crystal  symmetry  system  method  result
D022 tantalum trialuminide  -  at the lattice parameters of MoAl3  PBE  mean NN distance 2.692 Å; average Ta-site bond length (12 nearest neighbors) 2.787 Å
Ge2SSe  -  2D sheet, in-plane ε_xx = ε_yy = -1.2%  PBEsol  mean NN distance 2.445 Å; thickness t measured between outermost atomic centres 2.499 Å; smallest first-neighbour distance of germanium 2.369 Å; maximum first-shell Ge–neighbour separation r_max 2.914 Å
IrNi3Si4  Pm  (010) in-plane biaxial strain of +1.5%, no out-of-plane cell relaxation  r2SCAN  mean NN distance 2.324 Å; smallest first-neighbour distance of silicon 2.290 Å; maximum first-shell Si–neighbour separation r_max 2.712 Å
gallium vanadate  Pmc21  (001) in-plane biaxial strain of -3%, no out-of-plane cell relaxation  PBE  mean NN distance 1.859 Å; smallest first-neighbour distance of oxygen 1.808 Å; maximum first-shell O–neighbour separation r_max 1.966 Å